Computed values

When oxygen vacancy in amorphous indium–zinc oxide (In:Zn atomic ratio 5:1) (N = 174 atoms, sample 5) is calculated with DD-PBE0 (remark: a learned potential made the glass; not checked against measurements; corrected for the glass's own relaxation), the energy separation E_C − E_T for the +2/0 transition between the lowest-energy sites of the two charge states is -0.31 eV. We ran hybrid DFT (HSE06) on the O-site N dopant in a-InGaZnO₄ (270 K/ps quench) (original O-site coordination: 1 Ga + 2 In at 1.82, 2.13 and 2.18 Å, respectively) (remark: a learned potential made the glass; not checked against measurements, and a related check on crystals missed; the RPA puts such levels lower in energy; one site in one model) and found that its E_c − ε(+/−) is 0.70 eV. When interstitial O₂ in an amorphous In–Ga–Zn oxide with atomic ratio In:Ga:Zn = 3:1:1 (site bordering a void, molecular O₂ with S = 1 for q = 0, O–In bond length 2.59 Å, other O without metal bonds) is calculated with hybrid DFT (HSE06) (remark: a learned potential made the glass; not checked against measurements, and a related check on crystals missed; one site in one model; includes a lasting rearrangement of the glass), the E_c − ε(0/2−) is 0.34 eV, the E_c − ε(0/−) is 0.53 eV and the E_c − ε(−/2−) is 0.16 eV. We ran DD-PBE0 on interstitial H in amorphous In-Ga-Zn oxide (In:Ga:Zn = 2:3:1) (174-atom sample no. 7) (remark: a learned potential made the glass; not checked against measurements) and found that its position of the (+1/-1) defect level below the bottom of the conduction band (energetically most favourable site for each charge, hydride centres only at -1) is -0.36 eV and its energy separation E_C − E_T for the +1/-1 transition between the lowest-energy sites of the two charge states is -0.31 eV. When a-In-Ga-Zn-O (In:Ga:Zn = 1:3:6) containing an H_i defect (N = 154 atoms, sample 6) is calculated with HISS (remark: a learned potential made the glass; not checked against measurements), the position of the (+1/-1) defect level below the bottom of the conduction band (energetically most favourable site for each charge, hydride centres only at -1) is -0.26 eV and the energy separation E_C − E_T for the +1/-1 transition between the lowest-energy sites of the two charge states is 0.00 eV. When Cr on B's site in free-standing monolayer h-BN is calculated with dielectric-dependent range-separated hybrid r2SCAN (remark: the conduction band edge is a weakly bound state; such values missed their lab check), the E_c − ε(+/0) is 6.89 eV and the E_c − ε(0/−) is 1.64 eV. When interstitial O in amorphous In-Zn oxide (In:Zn = 1:1) (at a site where it rests at charge 0 as a peroxide ion, with O bonded to Zn at 1.97 Å, In at 2.33 Å, In at 2.40 Å, and O bonded to In at 2.17 Å, Zn at 2.35 Å, In at 2.38 Å) is calculated with DFT (r2SCAN) (remark: a learned potential made the glass; not checked against measurements, and a related check on crystals missed; the RPA puts such levels lower in energy; one site in one model), the E_c − ε(0/2−) is 0.34 eV. We ran HSE06 (relaxed in HSE06) on interstitial O₂ in an amorphous In–Ga–Zn oxide with atomic ratio In:Ga:Zn = 5:1:6 (at a site beside a void where it rests at charge 0 as a triplet O2 molecule, with O bonded to Zn at 2.33 Å, and O bonded to In at 2.56 Å) (remark: a learned potential made the glass; not checked against measurements, and a related check on crystals missed; one site in one model; includes a lasting rearrangement of the glass) and found that its E_c − ε(0/−) is 0.75 eV. When a peroxide defect formed by hole self-trapping (charge state +2) in amorphous In-Ga-Zn-O (In:Ga:Zn = 1:1:2) (within a few Å of an O site at E_V, initial d(O–Zn) = 1.88, 1.90, 1.91 Å) is calculated with HISS (remark: a learned potential made the glass; not checked against measurements, and a related check on crystals missed; a single hole may be bound too weakly; one site in one model; includes a lasting rearrangement of the glass), the E_c − ε(2+/+) is 2.19 eV and the ε(2+/+) − E_v is 1.18 eV. When fluorine incorporated in place of oxygen in an amorphous In-Ga-O network (In-to-Ga ratio of 2 to 1) (substitution at O sites coordinated to 1 In and 2 Ga, mean of 3 sites) is calculated with hybrid DFT (HSE06) (remark: a learned potential made the glass; not checked against measurements; some of its traps are shallow in r2SCAN, and may ionise in a larger cell), the E_c − ε(+/−) is -1.08 eV. We ran DD-PBE0 on oxygen vacancy in amorphous indium–gallium–zinc oxide (In:Ga:Zn atomic ratio 1:4:1) (N = 174 atoms, sample 2) (remark: a learned potential made the glass; not checked against measurements) and found that its energy separation E_C − E_T for the +2/0 transition between the lowest-energy sites of the two charge states is 0.55 eV. When oxygen vacancy in amorphous indium–gallium–zinc oxide (In:Ga:Zn atomic ratio 1:3:2) (N = 168 atoms, sample 3) is calculated with DFT (r2SCAN) (remark: a learned potential made the glass; not checked against measurements; the RPA puts such levels lower in energy), the energy separation E_C − E_T for the +2/0 transition between the lowest-energy sites of the two charge states is 0.00 eV.